Task: estimate the DFT-PBEsol result for Mg2AgGaSeO3 [Cm] (remark: without LO-TO splitting).
Answer: highest zone-center phonon 601 cm⁻¹

Q: What does r2SCAN+D3(BJ) give for C12H14Ru [No. 19] (at a pressure of 1.5 GPa)?
A: The lowest optical phonon at the zone centre (negative if imaginary) is 38.85 cm⁻¹.

Q: What does DFT-PBEsol give for TaCo2 [No. 227] (lattice fixed to that of PuCo2) (remark: without LO-TO splitting)?
A: The highest zone-center phonon is 281 cm⁻¹.

Task: estimate the DFT-r2SCAN result for HfFeRhIn [F-43m].
Answer: elastic constant C44 111.4 GPa, Poisson's ratio (Hill average) 0.269, longitudinal speed of sound in a polycrystal 5.213 km/s, transverse speed of sound in a polycrystal 2.930 km/s and elastic Debye temperature 387.4 K

Q: What does PBEsol+D3(BJ) give for CdBi2S4 [No. 166] (-1.5% strain applied along the [1-100] axis)?
A: The calculated band gap is 0.55 eV.

Task: estimate the DFT-r2SCAN result for Sc6O6SeS2 [No. 162].
Answer: electron effective mass 0.80 electron masses

Q: What does DFT-r2SCAN give for LaNiO6Cl [No. 149] (remark: not the ground state; doubtful)?
A: The electron effective mass is 1.86 electron masses.

Task: estimate the BEEF-vdW result for Li2HgGeS2Se2 [Fmm2].
Answer: volume 23.8 Å³ per atom